Simulation summary

the reaction SiH2I2* → SiHI2* + H* on Si/Ti-terminated Ti5Si3(0001) was studied in r2SCAN+rVV10//rev-vdW-DF2 (remark: the same calculation in rev-vdW-DF2 missed its lab check; run without spin, with rev-vdW-DF2's change with spin added; the program warned about an electronic state; the barrier may be too low, as DFT didn't follow the whole path; it probably has a faster way to split), where its transition-state energy relative to the gas-phase reactant equals -2.74 eV.

Within r2SCAN on HSE06 geometries, Ni substituting for Ti in anatase (O₂Ti) (charge -1, spin 1/2, about D2d symmetry, nucleus: Ti with 6 O at 1.93 to 2.03 Å, 2.99 Å from the atom with the most spin, mean of 4 alike) (remark: hardly checked against measurements for such a metal; in a test radical the isotropic part was over 25% off the all-electron value) is found to have an isotropic hyperfine parameter a for ⁴⁷Ti of 0.38 MHz and a ⁴⁷Ti anisotropic hyperfine coupling b (A∥ = a + 2b) of -0.21 MHz.

the gas-phase protolysis Pt(MeCp)(CH3)(NH2)2 + NH3 → Pt(MeCp)(NH2)3 + CH4 was studied in ωB97M-V//ωB97X-D3(BJ) (remark: this method missed its lab check on activation energies), where its activation enthalpy at 298 K relative to the separated reactants on the singlet surface equals 199.0 kJ/mol.

Within RPBE//rev-vdW-DF2, the reaction H₂* → 2 H* on Al-terminated RuAl(100) precovered with 5.6 Cl per nm² (1.07 nm² cell) (remark: the search may have missed a lower arrangement of the layer) is found to have a forward activation barrier from the adsorbed reactant of 1.08 eV, an ETS − E(separately adsorbed products) of 1.48 eV, a transition-state energy relative to the gas-phase reactant of 1.09 eV and a transition-state energy relative to that on the clean surface, both referenced to the gas phase of 0.11 eV.

Within HSE06 hybrid DFT, a Si vacancy with added 3 H near the interface of nitrided SiO2 on 4H-SiC(11-20) (2.2 Å into the 4H-SiC from interface 1) (remark: one site in one model; a metastable level; the defect moves or rebonds away from this site; includes a wider rearrangement of the stack; its depth differs with its charge; this method missed its lab check) is found to have a position of the +3/+2 charge transition level relative to the valence-band maximum of 4H-SiC of 0.51 eV.

Interstitial O next to interstitial O in β-Si3N4 (P63/m) (net spin 1 μB at charge -1 and 0 μB at charge -2) was studied in HSE06 hybrid DFT (remark: from an extrapolated curve; such barriers missed their lab check, and real ones can be far lower), where its ΔEb for hole capture, q = -2 (classical, from potential energy curves along the configuration coordinate) equals 0.27 eV.

The band of the bend of GeH bonded to three Si (2 modes per cell) at the reacting site after the step Cl* + H* → HCl(g) (with one atom from each of two neighbouring top atoms that aren't dimerised (SiH-Cl and GeH-H); each site atom also has an outer H) on otherwise hydrogen-saturated 2×1 silicon (001) surface (2.4 nm² cell) was studied in rev-vdW-DF2 (remark: not checked against measurements; the product may have lower forms), where its absolute IR intensity A per cell (E-field perpendicular to the surface) equals 0.2 km/mol.

Within DD-r2SCAN, Al on Zn's site next to Cu on Zn's site in wurtzite ZnO (P63mc) (in its lowest form at each charge) (remark: not checked against measurements) is found to have a defect relaxation volume for q = 0 of -2.0 Å³, a dE_f/dε for biaxial strain in the (001) plane, tension positive, q = 0 of 25 meV/%, a strain derivative of the defect formation energy for uniaxial stress along [100] (tensile strain positive), charge state 0, minimum over defect orientations of -1 meV/% and a strain derivative of the defect formation energy for uniaxial stress along [100] (tensile strain positive), charge state 0, maximum over defect orientations of 12 meV/%.

S on C's site next to interstitial N in 4H-SiC (P63mc) (4H polytype, charge 0, spin 1/2, on the hexagonal site of C, about C1 symmetry, nucleus: Si with 3 C at 1.84 to 1.88 Å, 1 S at 2.14 Å and 1 Si at 2.63 Å, with the most spin) was studied in DD-PBE0 on HSE06 geometries (remark: this charge is never the stable one), where its atomic spin population (Voronoi partitioning) equals 0.238 electrons.

In on W's site in amorphous Ta40W35Si25 (mean over sites) was studied in RPBE on r2SCAN geometries (remark: not checked against measurements; a learned potential made the glass; only 2 sites gave a value), where its formation energy of the substitutional atom, bulk In and W references equals 1.44 eV.

Within rev-vdW-DF2, an ordered monolayer of the amine C10H6F17N (R-NH2 → RNH2*, R = 1H,1H,2H,2H-perfluorodecyl) on pristine Cu(100) (3.16 molecules per nm², 1 per cell) (remark: this kind of calculation missed its lab check) is found to have a monolayer thickness d between the uppermost atoms of the uncoated substrate and of the molecules, neglecting H of 12.4 angstrom.

Within RPBE//r2SCAN+rVV10, the ligand transfer F* + Al(C2H5)3 → C2H5* + AlF(C2H5)2, which hands C2H5 to a top Al atom (originally bonded to 6 F) on 6-fold site of α-AlF₃(011̄2) (1.92 nm² cell) (remark: not checked against measurements) is found to have an E_ads before reaction (negative = bound) of -0.06 eV, a reaction energy before product desorption, relative to the separated reactants of 0.56 eV and a reaction energy ΔE = E(separated products) − E(separated reactants), lowest-energy surface structure found of 0.03 eV.

oxygen vacancy (V_O) close to the interface between amorphous ZrO₂ and amorphous SiO₂ (2.7 Å into the amorphous SiO2 from interface 2, at a site bonded to 2 Si) was studied in HSE06 hybrid DFT (remark: one site in one model; not converged with the cell's size; this method missed its lab check), where its U_eff = E(q+1) + E(q−1) − 2E(q) at q = +1 equals -1.19 eV.

An O atom (of a hydroxyl; neighbours Ga at 1.98 Å (which has 4 O), Zn at 2.25 Å (5 O), In at 2.29 Å (6 O); H at 0.975 Å; 0.97 Å from the defect) at interstitial H (charge +1; as a hydroxyl; nearest metals Ga at 2.4 Å, Zn at 2.6 Å, Zn at 2.7 Å, In at 2.7 Å and Ga at 3.0 Å) in amorphous phase of In-Ga-Zn-O with 2:1:3 cation stoichiometry was studied in r2SCAN ΔSCF (remark: a learned potential made the glass; without the cell's charged background, about 0.2 eV higher per unit of positive charge), where its O 1s core-level binding energy shift relative to the O average in the defect-free film equals 1.83 eV.

GaN with dual cation substitution by Mg (16.7%) and Ta (8.33%) in the layered-hexagonal (h-BN-type) phase, layers held planar (stress-free, one quasi-random Ga36Mg8Ta4N48 cell) was studied in r2SCAN+rVV10, where its average Bader charge of Ga equals 1.70 e, its average Bader charge of Mg equals 1.71 e, its average Bader charge of Ta equals 2.55 e and its average Bader charge of N equals -1.77 e.

the reaction Ir(MeCp)* → Ir* + (MeCp)* on Ir(100) was studied in harmonic transition-state theory on r2SCAN+rVV10//rev-vdW-DF2 (remark: the same calculation in rev-vdW-DF2 missed its lab check on barriers), where its log10 k_fwd (s⁻¹) at 200 °C equals -3.0, its log10 k_fwd (s⁻¹) at 300 °C equals -0.4, its log10 k_fwd (s⁻¹) at 400 °C equals 1.4 and its base-10 logarithm of the per-site reverse rate constant in s⁻¹ at 300 °C and unit coverages equals -0.4.

Within LAK on r2SCAN geometries, an O atom (bonded to 2 In and 1 Ga; 2.77 Å from the defect) at an O vacancy holding one H (charge +1; as H on metal; the missing O was bonded to 2 In, 1 Ga and 1 Zn; nearest metals Ga at 2.1 Å, In at 2.2 Å, Zn at 2.3 Å, In at 2.9 Å and Ga at 3.5 Å) in amorphous phase of In-Ga-Zn-O with 2:3:1 cation stoichiometry (remark: such values missed their lab check; a learned potential made the glass) is found to have an oxygen-17 quadrupolar coupling C_Q of 4.93 MHz.

Within rev-vdW-DF2, the band of the Ge-N stretch of N bonded to two C and Ge (one mode per cell) at the reacting site after the step Hf(NMe2)4 → Hf(NMe2)3* + NMe2* on bare Ge(100), with buckled dimers (p(2×2)) (1.3 nm² cell) (remark: the product may have lower forms) is found to have a ν̃_harm of 522 cm^-1.

Within r2SCAN+rVV10, the etch step *Al + *NH + HF(g) + NH3(g) → *Al-F + *NH-H + NH3(g) (HF splitting its H-F bond over Al and NH, with NH3 as the proton's relay) on AlN(101̄0) with all outermost Al and N atoms singly capped by F and H respectively (0.93 nm² cell) (remark: the product has a lower form) is found to have a vacuum-referenced energy of the slab's highest occupied state after reaction and desorption of any volatile product of -8.78 eV, a vacuum-referenced energy of the slab's lowest unoccupied state after reaction and desorption of any volatile product of -3.52 eV and an outward surface dipole change per cell from before to after the step, with any gas-phase product removed of -0.12 e Å.

Within DFT (PBEsol), a single Bi adatom on bare RuO2(110) (unreacted with the surface) (remark: the same calculation in r2SCAN+rVV10 missed its lab check; the slab's magnetism may be an artefact) is found to have an E_bind vs. free atom (> 0 if bound) of 2.73 eV.

an additional Sb atom in phosphosilicate glass (PSG) containing one P atom for every eight Si atoms (Fermi level at mid-gap) was studied in HSE06 on r2SCAN geometries (remark: not checked against measurements; the glass is a bond-switching model), where its thermodynamically stable charge state equals 1 e.

B substituting for O in wurtzite BeO (charge -3) was studied in HSE06 hybrid DFT, where its on-site force constant of B along the softest direction equals 27.6 eV/Å², its intermediate principal on-site spring constant k_mid of boron equals 35.4 eV/Å² and its on-site IFC of B (stiffest axis) equals 35.4 eV/Å².

Within HSE06 hybrid DFT, the Zr-Cu pair (Zr_Hf–Cuᵢ) in monoclinic HfO₂ (P2₁/c, #14) (charge 0, spin 1/2, about C1 symmetry, nucleus: O with 3 Hf at 2.12 to 2.22 Å and 1 Zr at 2.32 Å, 2.32 Å from the atom with the most spin) (remark: this charge is never the stable one) is found to have a site-projected net spin of p character (PAW sphere) of 0.027 electrons.

The 10 non-hydroxyl O atoms (those within 4 Å of the defect) at interstitial H (charge +1; as a hydroxyl; nearest metals Zn at 2.4 Å, In at 2.7 Å, In at 2.7 Å, In at 2.8 Å and Zn at 2.9 Å) in amorphous phase of In-Ga-Zn-O with 2:1:2 cation stoichiometry was studied in r2SCAN meta-GGA (remark: not checked against measurements; a learned potential made the glass; without the cell's charged background, about 0.2 eV higher per unit of positive charge), where its initial-state contribution to the mean oxygen 1s binding-energy shift from the same atoms in the absence of the defect equals -0.14 eV.

Within DFT-LDA, polar orthorhombic (Pca21) ZrO2 with Sr on 3.12% of the cation sites, compensating vacancies on 1.56% of the O sites and uncompensated vacancies on 3.12% of the O sites (stress-free, one quasi-random Zr31SrO61 cell, single domain, axis 1 the long one and 3 along the polarization as counted from fluorite) (remark: not checked against measurements) is found to have a piezo coefficient d33 of -5.9 pm/V, a piezo coefficient d31 of 2.1 pm/V, a piezo coefficient d32 of -3.3 pm/V, a piezo coefficient d15 of -0.3 pm/V, a piezo coefficient d24 of 9.5 pm/V and a d33,f (clamped film, along c) of -6.26 pm/V.

Within RPBE//rev-vdW-DF2, the elementary step Mo(NH)I* → MoI* + NH* on the Mo/N termination of β-Mo₂N(001) (remark: this method puts whole depositions too far uphill; the program warned about an electronic state) is found to have a reaction energy for separately adsorbed reactants and products of 0.75 eV.

Within r2SCAN meta-GGA, an O atom (bonded to 4 In; 3.05 Å from the defect) at an O vacancy (charge 0; the missing O was bonded to 2 In and 2 Zn; nearest metals Zn at 1.8 Å, In at 2.2 Å, In at 2.2 Å, Zn at 2.4 Å and Zn at 3.1 Å) in a-In-Zn-O (cation ratio In:Zn = 1:3) (remark: not checked against measurements; a learned potential made the glass; it may ionize in a larger cell; with the core hole its sign may differ) is found to have an initial-state O 1s core-level shift (CLS) from the mean O binding energy in the defect-free film of 0.40 eV and an initial-state ΔBE(O 1s) vs. the same atom without the defect of 0.04 eV.

A top Fe atom (originally bonded to 5 Cl) carrying 1 hfac (the surface has 1 Cl fewer) on FeCl₂(101̄4) slab (1.50 nm² cell) was studied in r2SCAN+rVV10, where its Bader atomic charge of Fe equals 1.44 e, its sum of the Bader charges of the ligands equals -0.83 e, its outward displacement of the Fe atom equals 0.44 angstrom, its shortest surface bond of the Fe atom equals 2.46 angstrom and its number of remaining Fe–surface bonds equals 4.

Within binary-encounter-Bethe (BEB) theory on G0W0 levels//ωB97X-D3(BJ), gaseous Fe(C4H6)(CO) (name: (butadiene)(carbonyl)iron) (remark: not checked against measurements; spin-contaminated) is found to have an electron-impact ionization rate constant (Maxwellian EEDF, Te = 2 eV) of 9.1e-16 m³/s, an electron-impact ionization rate constant (Maxwellian EEDF, Te = 3 eV) of 5.2e-15 m³/s, an electron-impact ionization rate constant (Maxwellian EEDF, Te = 5 eV) of 2.7e-14 m³/s and an electron-impact ionization rate constant (Maxwellian EEDF, Te = 10 eV) of 1.3e-13 m³/s.

Within r2SCAN+rVV10 on rescaled rev-vdW-DF2 geometries, subsurface chlorine occupying an interstitial position in Al-terminated NiAl(100) (1.5 Cl atoms/nm², most stable site 2.15 to 4.3 Å deep) (remark: the same calculation in rev-vdW-DF2 missed its lab check on pure metals; a host atom moved far off its site; metastable, as a structure with a displaced host atom lies over 1 eV lower) is found to have a ΔE relative to on-surface Cl of 8.17 eV.

amorphous-phase Ta₄₈Si₁₂C₄₀ (melt-quenched) was studied in DFT (PBEsol) (remark: some light atoms bonded to each other; a learned potential made the glass), where its shortest Si–Si nearest-neighbor distance equals 2.32 angstrom, its minimum Si–C pair distance r_min equals 1.82 angstrom, its minimum Si–Ta pair distance r_min equals 2.42 angstrom, its shortest C–C nearest-neighbor distance equals 1.38 angstrom, its minimum C–Ta pair distance r_min equals 1.99 angstrom and its shortest Ta–Ta nearest-neighbor distance equals 2.67 angstrom.

Within r2SCAN meta-GGA, Co_Hf at the (0001) I2 stacking fault in Hf (P6₃/mmc, #194) is found to have a m_Co at the fault-plane nearest site of 1.97 Bohr magnetons and a μ(Co) far from the fault of 1.64 Bohr magnetons.